- zinc blende BN, F_N defect, neutral, 1e20 defects/cm³: r2SCAN + T-matrix and Boltzmann transport (remark: this method missed its lab check; rough, as a distortion around the defect is nearly unstable) mode-averaged phonon scattering rate at 3 THz due solely to defect-induced mass disorder 0.0036 ns⁻¹, mode-averaged phonon scattering rate at 4 THz due solely to defect-induced mass disorder 0.012 ns⁻¹, mode-averaged phonon scattering rate at 6 THz due solely to defect-induced mass disorder 0.065 ns⁻¹, mode-averaged phonon scattering rate at 8 THz due solely to defect-induced mass disorder 0.23 ns⁻¹, mode-averaged phonon scattering rate at 12 THz due solely to defect-induced mass disorder 1.8 ns⁻¹, mode-averaged phonon scattering rate at 16 THz due solely to defect-induced mass disorder 9.0 ns⁻¹
- beta-Ga2O3 (C2/m), C on Ga's site, tetrahedral Ga site, charge +1, C relaxed off the site, no free-carrier scattering, 1e20 defects/cm³: PBEsol (partly with r2SCAN force constants) + T-matrix and Boltzmann transport (remark: the same calculation in r2SCAN missed its lab check on dopants that give free carriers) mode-averaged phonon scattering rate at 1.5 THz due solely to defect-induced mass disorder 0.29 ns⁻¹, mode-averaged phonon scattering rate at 2 THz due solely to defect-induced mass disorder 1.1 ns⁻¹, mode-averaged phonon scattering rate at 3 THz due solely to defect-induced mass disorder 5.0 ns⁻¹, mode-averaged phonon scattering rate at 4 THz due solely to defect-induced mass disorder 19 ns⁻¹, mode-averaged phonon scattering rate at 6 THz due solely to defect-induced mass disorder 46 ns⁻¹
- zinc-blende GeSi (F-43m), Bi on Ge's site, ordered model, charge +1, no free-carrier scattering, 1e20 defects/cm³: r2SCAN + T-matrix and Boltzmann transport (remark: this method missed its lab check on dopants that give free carriers; the real, disordered material conducts heat much less well) mode-averaged phonon scattering rate at 0.5 THz due solely to defect-induced mass disorder 0.037 ns⁻¹, mode-averaged phonon scattering rate at 1 THz due solely to defect-induced mass disorder 0.80 ns⁻¹, mode-averaged phonon scattering rate at 1.5 THz due solely to defect-induced mass disorder 8.2 ns⁻¹, mode-averaged phonon scattering rate at 2 THz due solely to defect-induced mass disorder 120 ns⁻¹, mode-averaged phonon scattering rate at 3 THz due solely to defect-induced mass disorder 56 ns⁻¹, mode-averaged phonon scattering rate at 4 THz due solely to defect-induced mass disorder 40 ns⁻¹
- ZnO, C_O defect, neutral, 2 unpaired electrons, 1e20 defects/cm³: HSE06 (partly with r2SCAN force constants) + T-matrix and Boltzmann transport (remark: the same calculation in r2SCAN missed its lab check; leaves out scattering by the defect's spin or reorientation; the change in the bonds probably reaches beyond the atoms calculated; from a small supercell, whose images affect the defect strongly) mode-averaged phonon scattering rate at 1.5 THz due solely to defect-induced mass disorder 0.0025 ns⁻¹, mode-averaged phonon scattering rate at 2 THz due solely to defect-induced mass disorder 0.0075 ns⁻¹, mode-averaged phonon scattering rate at 3 THz due solely to defect-induced mass disorder 0.056 ns⁻¹, mode-averaged phonon scattering rate at 4 THz due solely to defect-induced mass disorder 0.062 ns⁻¹
- zinc blende SiC, Mo_C defect, charge +2, Mo relaxed off the site, no free-carrier scattering, 1e20 defects/cm³: r2SCAN + T-matrix and Boltzmann transport (remark: this method missed its lab check on dopants that give free carriers) mode-averaged phonon scattering rate at 2 THz due solely to defect-induced mass disorder 0.72 ns⁻¹, mode-averaged phonon scattering rate at 3 THz due solely to defect-induced mass disorder 5.3 ns⁻¹, mode-averaged phonon scattering rate at 4 THz due solely to defect-induced mass disorder 31 ns⁻¹, mode-averaged phonon scattering rate at 6 THz due solely to defect-induced mass disorder 360 ns⁻¹, mode-averaged phonon scattering rate at 8 THz due solely to defect-induced mass disorder 96 ns⁻¹, mode-averaged phonon scattering rate at 12 THz due solely to defect-induced mass disorder 69 ns⁻¹
- ZnInGaO4 (R3m, No. 160), Au_In defect, ordered model, charge +2, no free-carrier scattering, 1e20 defects/cm³: r2SCAN + T-matrix and Boltzmann transport (remark: this method missed its lab check on dopants that give free carriers; the change in the bonds probably reaches beyond the atoms calculated; the real, disordered material conducts heat much less well) mode-averaged phonon scattering rate at 0.5 THz due solely to defect-induced mass disorder 0.0081 ns⁻¹, mode-averaged phonon scattering rate at 1 THz due solely to defect-induced mass disorder 0.14 ns⁻¹, mode-averaged phonon scattering rate at 1.5 THz due solely to defect-induced mass disorder 1.0 ns⁻¹, mode-averaged phonon scattering rate at 2 THz due solely to defect-induced mass disorder 12 ns⁻¹, mode-averaged phonon scattering rate at 3 THz due solely to defect-induced mass disorder 19 ns⁻¹, mode-averaged phonon scattering rate at 4 THz due solely to defect-induced mass disorder 32 ns⁻¹
- C (Fd-3m), N on C's site, charge +1, no free-carrier scattering, 1e20 defects/cm³: r2SCAN + T-matrix and Boltzmann transport (remark: this method missed its lab check on dopants that give free carriers) mode-averaged phonon scattering rate at 4 THz due solely to defect-induced mass disorder 0.0012 ns⁻¹, mode-averaged phonon scattering rate at 6 THz due solely to defect-induced mass disorder 0.0063 ns⁻¹, mode-averaged phonon scattering rate at 8 THz due solely to defect-induced mass disorder 0.022 ns⁻¹, mode-averaged phonon scattering rate at 12 THz due solely to defect-induced mass disorder 0.14 ns⁻¹, mode-averaged phonon scattering rate at 16 THz due solely to defect-induced mass disorder 0.82 ns⁻¹, mode-averaged phonon scattering rate at 24 THz due solely to defect-induced mass disorder 2.8 ns⁻¹
- alpha-Al2O3 (R-3c, No. 167), P_O defect, neutral, 1 unpaired electron, 1e20 defects/cm³: r2SCAN + T-matrix and Boltzmann transport (remark: this method missed its lab check; leaves out scattering by the defect's spin or reorientation) mode-averaged phonon scattering rate at 2 THz due solely to defect-induced mass disorder 0.022 ns⁻¹, mode-averaged phonon scattering rate at 3 THz due solely to defect-induced mass disorder 0.12 ns⁻¹, mode-averaged phonon scattering rate at 4 THz due solely to defect-induced mass disorder 0.41 ns⁻¹, mode-averaged phonon scattering rate at 6 THz due solely to defect-induced mass disorder 3.1 ns⁻¹, mode-averaged phonon scattering rate at 8 THz due solely to defect-induced mass disorder 11 ns⁻¹, mode-averaged phonon scattering rate at 12 THz due solely to defect-induced mass disorder 26 ns⁻¹
- MgO, C_O defect, charge -2, no free-carrier scattering, 1e20 defects/cm³: HSE06 (partly with r2SCAN force constants) + T-matrix and Boltzmann transport (remark: the same calculation in r2SCAN missed its lab check on dopants that give free carriers) mode-averaged phonon scattering rate at 2 THz due solely to defect-induced mass disorder 0.0022 ns⁻¹, mode-averaged phonon scattering rate at 3 THz due solely to defect-induced mass disorder 0.011 ns⁻¹, mode-averaged phonon scattering rate at 4 THz due solely to defect-induced mass disorder 0.031 ns⁻¹, mode-averaged phonon scattering rate at 6 THz due solely to defect-induced mass disorder 0.12 ns⁻¹, mode-averaged phonon scattering rate at 8 THz due solely to defect-induced mass disorder 0.18 ns⁻¹, mode-averaged phonon scattering rate at 12 THz due solely to defect-induced mass disorder 8.1 ns⁻¹
- zinc-blende GaSb (F-43m), H on Sb's site, charge -2, H relaxed off the site, like an interstitial beside a vacancy, no free-carrier scattering, 1e20 defects/cm³: r2SCAN + T-matrix and Boltzmann transport (remark: this method missed its lab check on dopants that give free carriers; rough, as an atom is too loosely held to be harmonic) mode-averaged phonon scattering rate at 0.5 THz due solely to defect-induced mass disorder 0.052 ns⁻¹, mode-averaged phonon scattering rate at 1 THz due solely to defect-induced mass disorder 0.86 ns⁻¹, mode-averaged phonon scattering rate at 1.5 THz due solely to defect-induced mass disorder 7.2 ns⁻¹, mode-averaged phonon scattering rate at 2 THz due solely to defect-induced mass disorder 32 ns⁻¹, mode-averaged phonon scattering rate at 3 THz due solely to defect-induced mass disorder 31 ns⁻¹
- zinc-blende GaAs (F-43m), Cu on Ga's site, charge -2, no free-carrier scattering, 1e20 defects/cm³: PBEsol (partly with r2SCAN force constants) + T-matrix and Boltzmann transport (remark: the same calculation in r2SCAN missed its lab check on dopants that give free carriers; the change in the bonds probably reaches beyond the atoms calculated) mode-averaged phonon scattering rate at 0.5 THz due solely to defect-induced mass disorder 0.00011 ns⁻¹, mode-averaged phonon scattering rate at 1 THz due solely to defect-induced mass disorder 0.0022 ns⁻¹, mode-averaged phonon scattering rate at 1.5 THz due solely to defect-induced mass disorder 0.021 ns⁻¹, mode-averaged phonon scattering rate at 2 THz due solely to defect-induced mass disorder 0.18 ns⁻¹, mode-averaged phonon scattering rate at 3 THz due solely to defect-induced mass disorder 0.41 ns⁻¹, mode-averaged phonon scattering rate at 4 THz due solely to defect-induced mass disorder 0.067 ns⁻¹
- AlN, C_Al defect, charge -1, C relaxed off the site, no free-carrier scattering, 1e20 defects/cm³: PBEsol (partly with r2SCAN force constants) + T-matrix and Boltzmann transport (remark: the same calculation in r2SCAN missed its lab check on dopants that give free carriers) mode-averaged phonon scattering rate at 2 THz due solely to defect-induced mass disorder 0.039 ns⁻¹, mode-averaged phonon scattering rate at 3 THz due solely to defect-induced mass disorder 0.19 ns⁻¹, mode-averaged phonon scattering rate at 4 THz due solely to defect-induced mass disorder 0.60 ns⁻¹, mode-averaged phonon scattering rate at 6 THz due solely to defect-induced mass disorder 3.3 ns⁻¹, mode-averaged phonon scattering rate at 8 THz due solely to defect-induced mass disorder 19 ns⁻¹, mode-averaged phonon scattering rate at 12 THz due solely to defect-induced mass disorder 62 ns⁻¹
- zinc-blende AlP (F-43m), As on Al's site, neutral, 1e20 defects/cm³: HSE06 (partly with r2SCAN force constants) + T-matrix and Boltzmann transport (remark: the same calculation in r2SCAN missed its lab check; from a small supercell, whose images affect the defect strongly) mode-averaged phonon scattering rate at 1 THz due solely to defect-induced mass disorder 0.12 ns⁻¹, mode-averaged phonon scattering rate at 1.5 THz due solely to defect-induced mass disorder 0.79 ns⁻¹, mode-averaged phonon scattering rate at 2 THz due solely to defect-induced mass disorder 3.8 ns⁻¹, mode-averaged phonon scattering rate at 3 THz due solely to defect-induced mass disorder 84 ns⁻¹, mode-averaged phonon scattering rate at 4 THz due solely to defect-induced mass disorder 69 ns⁻¹, mode-averaged phonon scattering rate at 6 THz due solely to defect-induced mass disorder 39 ns⁻¹
- zinc-blende GaP (F-43m), V on Ga's site, neutral, 2 unpaired electrons, 1e20 defects/cm³: HSE06 (partly with r2SCAN force constants) + T-matrix and Boltzmann transport (remark: the same calculation in r2SCAN missed its lab check; leaves out scattering by the defect's spin or reorientation; from a small supercell, whose images affect the defect strongly) mode-averaged phonon scattering rate at 0.5 THz due solely to defect-induced mass disorder 0.00064 ns⁻¹, mode-averaged phonon scattering rate at 1 THz due solely to defect-induced mass disorder 0.011 ns⁻¹, mode-averaged phonon scattering rate at 1.5 THz due solely to defect-induced mass disorder 0.067 ns⁻¹, mode-averaged phonon scattering rate at 2 THz due solely to defect-induced mass disorder 0.28 ns⁻¹, mode-averaged phonon scattering rate at 3 THz due solely to defect-induced mass disorder 4.1 ns⁻¹
- InAs, Be_In defect, charge -1, no free-carrier scattering, 1e20 defects/cm³: r2SCAN + T-matrix and Boltzmann transport (remark: this method missed its lab check on dopants that give free carriers; the host's gap nearly or wholly closes in this functional) mode-averaged phonon scattering rate at 0.5 THz due solely to defect-induced mass disorder 0.050 ns⁻¹, mode-averaged phonon scattering rate at 1 THz due solely to defect-induced mass disorder 1.0 ns⁻¹, mode-averaged phonon scattering rate at 1.5 THz due solely to defect-induced mass disorder 8.8 ns⁻¹, mode-averaged phonon scattering rate at 2 THz due solely to defect-induced mass disorder 47 ns⁻¹
- zinc blende BP, Mo_B defect, charge -1, no free-carrier scattering, 1e20 defects/cm³: PBEsol (partly with r2SCAN force constants) + T-matrix and Boltzmann transport (remark: the same calculation in r2SCAN missed its lab check on dopants that give free carriers; from a small supercell, whose images affect the defect strongly) mode-averaged phonon scattering rate at 1.5 THz due solely to defect-induced mass disorder 0.34 ns⁻¹, mode-averaged phonon scattering rate at 2 THz due solely to defect-induced mass disorder 1.3 ns⁻¹, mode-averaged phonon scattering rate at 3 THz due solely to defect-induced mass disorder 12 ns⁻¹, mode-averaged phonon scattering rate at 4 THz due solely to defect-induced mass disorder 120 ns⁻¹, mode-averaged phonon scattering rate at 6 THz due solely to defect-induced mass disorder 130 ns⁻¹, mode-averaged phonon scattering rate at 8 THz due solely to defect-induced mass disorder 72 ns⁻¹